Compound  Case  Method  Quadrupole coupling eQVzz/h of ⁶⁷Zn [MHz]  Net spin on the atom (in its Voronoi cell) [electrons]
zinc monoxide (ZnO)  lithium–nitrogen complex (Liᵢ–N_O), charge +1, spin 1/2, about Cs symmetry, nucleus: Zn with 3 O at 1.91 to 2.08 Å, 1 N at 1.96 Å and 1 Li at 2.38 Å, 1.96 Å from the atom with the most spin, mean of 2 alike  r2SCAN on HSE06 geometries  25.9  0.009